- HfBaGeCl (R3m, rhombohedral): revTPSS (remark: doubtful: it includes the strain energy of another functional's geometry) formation enthalpy -0.80 eV/atom
- ordered Ga₀.₇₅Al₀.₂₅N (Amm2, orthorhombic), under uniaxial strain of +1% in the [010] direction: PBEsol lowest zone-center optical phonon frequency (negative if imaginary) 136.6 cm⁻¹, mean clamped-ion dielectric constant 5.555, orientationally averaged refractive index in the long-wavelength limit 2.357